formula  symmetry  theory  average nearest-neighbor distance at the 6-coordinate Al site [angstrom]
AlC₄W₂Zr  C2/m  r2SCAN  2.181